Simulation summary

Mg3La3PdAu2 in P-62m, (10-10) surface, 6.7 Å film / HSE06 / electronic DOS in a window of about ±0.2 eV centered on the Fermi energy: 0.588 states/eV per atom
VTiO3(010) slab in P21/m, no. 11, d_slab = 10.1 Å / GGA-PBEsol (remark: doubtful: the cell isn't fully relaxed) / electronic DOS in a window of about ±0.2 eV centered on the Fermi energy: 0.464 states/eV per atom / spin polarisation in the vicinity of the Fermi level: -4.86 % / maximum local spin moment: 0.556 Bohr magnetons
WTiN(110) slab in I41md, no. 109, d_slab = 6.0 Å / LDA / electronic DOS in a window of about ±0.2 eV centered on the Fermi energy: 0.863 states/eV per atom
GaCo3 in I4/mmm, no. 139 / HSE06 / electronic DOS in a window of about ±0.2 eV centered on the Fermi energy: 0.358 states/eV per atom / spin polarisation in the vicinity of the Fermi level: -30.23 % / maximum local spin moment: 1.752 Bohr magnetons
Sc2PdCu2, (110) film, about 12 Å thick (on the ordered crystal's own axes), with Ni for the outermost Cu / HSE12 / electronic DOS in a window of about ±0.2 eV centered on the Fermi energy: 0.346 states/eV per atom
MgSc4AgZn2 in R-3m, (11-20) surface, 11.9 Å film / optB88-vdW / electronic DOS in a window of about ±0.2 eV centered on the Fermi energy: 1.124 states/eV per atom
CuCoSr2P2 in P-6m2, no. 187 / MS1 / electronic DOS in a window of about ±0.2 eV centered on the Fermi energy: 0.570 states/eV per atom / spin polarisation in the vicinity of the Fermi level: -67.09 %
Ga2CuSc2 in P4/mbm, no. 127 / MS1 / electronic DOS in a window of about ±0.2 eV centered on the Fermi energy: 0.597 states/eV per atom
VP4(001) slab in C2/m, no. 12, d_slab = 9.8 Å / LDA / electronic DOS in a window of about ±0.2 eV centered on the Fermi energy: 0.440 states/eV per atom
Sn4Pt3(001) slab in C2/m, no. 12, d_slab = 5.4 Å / HSE12s (remark: doubtful) / electronic DOS in a window of about ±0.2 eV centered on the Fermi energy: 0.523 states/eV per atom
GdPdSb2 in P4/nmm / optPBE-vdW / electronic DOS in a window of about ±0.2 eV centered on the Fermi energy: 0.738 states/eV per atom / spin polarisation in the vicinity of the Fermi level: -17.68 % / maximum local spin moment: 6.725 Bohr magnetons
Y3Mg2(101) slab in P4/mmm, no. 123, d_slab = 10.9 Å / r²SCAN / electronic DOS in a window of about ±0.2 eV centered on the Fermi energy: 1.286 states/eV per atom
Al2InPd8(100) slab in C2/m, no. 12, d_slab = 6.4 Å / HSE12 / electronic DOS in a window of about ±0.2 eV centered on the Fermi energy: 0.294 states/eV per atom
YMg5Ba4(110) slab in P4/mmm, no. 123, d_slab = 5.8 Å / r²SCAN / electronic DOS in a window of about ±0.2 eV centered on the Fermi energy: 1.224 states/eV per atom
CuHfSc2(110) slab in P4/mmm, no. 123, d_slab = 8.9 Å / WC / electronic DOS in a window of about ±0.2 eV centered on the Fermi energy: 1.188 states/eV per atom
Pt7MnGe2(100) slab in I4/mmm, no. 139, d_slab = 5.9 Å / r²SCAN / electronic DOS in a window of about ±0.2 eV centered on the Fermi energy: 0.606 states/eV per atom / spin polarisation in the vicinity of the Fermi level: 9.68 % / maximum local spin moment: 4.342 Bohr magnetons